{"compound": "MgLaCo2P2", "space_group": "P-3m1", "method": "PBEsol+SOC", "calculated electronic band gap [eV]": 0.0}
{"compound": "Ir4P4Te3S", "space_group": "R3", "system": "-3% biaxial strain parallel to (0001)", "method": "HSE", "calculated electronic band gap [eV]": 1.4}
{"compound": "CaCu4P2", "space_group": "R-3m", "system": "+1% biaxial strain in the (0001) plane", "method": "HISS", "calculated electronic band gap [eV]": 0.0}
{"compound": "AuBa2P", "space_group": "R-3m", "method": "PBEsol+D3", "calculated electronic band gap [eV]": 0.6}
{"compound": "Pt2CdZnMg2O8", "space_group": "Imm2", "method": "TASK", "calculated electronic band gap [eV]": 1.8}
{"compound": "NbGe2", "space_group": "P6222", "method": "vdW-DF3-opt1", "calculated electronic band gap [eV]": 0.0, "observed": "band gap = 0 eV (CrSi2 type, metallic, no gap)"}
{"compound": "SnS", "space_group": "Cmc21", "method": "r²SCANh", "calculated electronic band gap [eV]": 1.5, "observed": "SnS (orthorhombic, Pnma): band gap = 1.08 eV (single crystal, 300 K, indirect, optical absorption)"}
{"compound": "HgBaF4", "space_group": "P4/mmm", "method": "r²SCAN+D3(BJ)", "calculated electronic band gap [eV]": 2.8}